When the ordered W0.25Mo0.75 (010) surface (Cmmm) (slab thickness = 8.9 Å) is calculated with DFT-PBEsol (remark: doubtful: it includes the strain energy of another functional's geometry), the surface energy is 3.28 J/m2. We ran DFT (LDA) on the epsilon-tantalum nitride (10-10) surface (P-62m) (slab thickness = 11.9 Å) and found that its surface energy is 3.17 J/m2. We ran DFT-PBEsol on the AgInNi (100) surface (I4mm) (slab thickness = 7.9 Å) and found that its surface energy is 1.29 J/m2. We ran DFT-PBEsol on the gamma-molybdenum monocarbide (11-20) surface (slab thickness = 4.4 Å) (remark: doubtful: it includes the strain energy of another functional's geometry) and found that its surface energy is 3.71 J/m2. We ran DFT-PBE on the As2GaIn2P (100) surface (Imm2) (slab thickness = 4.2 Å) and found that its surface energy is 0.39 J/m2. When the calcium iodide (001) surface (Pnnm) (slab thickness = 11.4 Å) is calculated with PBEsol+D3(BJ) (remark: doubtful: it includes the strain energy of another functional's geometry), the surface energy is 0.47 J/m2. We ran DFT-PBE on the N2TaW (100) surface (Imm2) (slab thickness = 7.3 Å) and found that its surface energy is 2.26 J/m2. When the FeNi3 (100) surface (I4/mmm) (slab thickness = 3.5 Å) is calculated with DFT-PBEsol, the surface energy is 2.69 J/m2. Experimentally, Sn (I41/amd) has a mean surface energy of 0.685 J/m² (at the melting point). We ran RPBE on the β-tin (110) surface (slab thickness = 8.2 Å) (remark: doubtful: it includes the strain energy of another functional's geometry) and found that its surface energy is 0.35 J/m2. When Pd (fcc, Fm-3m) is measured, the mean surface energy is 2.1 J/m². When the (110) surface of Pd (Fm-3m) (6.9 Å film) is calculated with MEAM (force field), the surface energy is 1.73 J/m2. When the (110) surface of B20 NiSi (P213) (9.5 Å film) is calculated with DFT-PBEsol, the surface energy is 1.27 J/m2. When the δ-tungsten mononitride (11-20) surface (slab thickness = 9.9 Å) is calculated with DFT (r2SCAN), the surface energy is 1.86 J/m2. When the ordered K0.5Na0.5H (110) surface (P4/mmm) (slab thickness = 12.8 Å) is calculated with DFT-PBEsol (remark: doubtful: it includes the strain energy of another functional's geometry), the surface energy is 0.10 J/m2. When the AlIn2Sb3 (11-20) surface (P3m1) (slab thickness = 6.8 Å) is calculated with DFT-PBE (remark: doubtful: it includes the strain energy of another functional's geometry), the surface energy is 0.43 J/m2. We ran DFT-PBEsol on the AlLuNiRe (110) surface (F-43m) (slab thickness = 8.9 Å) and found that its surface energy is 1.39 J/m2. We ran PET-MAD-S 1.6+D3(BJ) (machine-learned potential) on the zinc-blende mercury selenide (110) surface (F-43m) (slab thickness = 4.3 Å) and found that its surface energy is 0.28 J/m2. We ran DFT (r2SCAN) on the NbO5V (010) surface (Cm) (slab thickness = 7.4 Å) and found that its surface energy is 0.52 J/m2. When the C3Hf2Sc (10-10) surface (P-3m1) (slab thickness = 8.5 Å) is calculated with DFT-PBEsol, the surface energy is 3.90 J/m2. We ran DFT-PBE on the FeMnNi2 (100) surface (I-4m2) (slab thickness = 3.6 Å) and found that its surface energy is 1.94 J/m2. We ran DFT (r2SCAN) on the Ru2TaTi (110) surface (P4/mmm) (slab thickness = 6.5 Å) and found that its surface energy is 2.48 J/m2. When the ordered Cd0.5Zn0.5S0.5Se0.5 (11-20) surface (P3m1) (slab thickness = 8.0 Å) is calculated with PET-OMat-S (machine-learned potential), the surface energy is 0.16 J/m2. When the silver aluminum sulfide (11-20) surface (P3m1) (slab thickness = 12.2 Å) is calculated with DFT (r2SCAN) (remark: doubtful: it includes the strain energy of another functional's geometry), the surface energy is 0.41 J/m2. When the (010) surface of HfTaNbC3 (Imm2) (9.0 Å film) is calculated with DFT (r2SCAN), the surface energy is 1.62 J/m2. We ran DFT (r2SCAN) on the ordered Zr0.5Ti0.5O2 (001) surface (P2/c) (slab thickness = 12.7 Å) (remark: doubtful: it includes the strain energy of another functional's geometry) and found that its surface energy is 1.15 J/m2.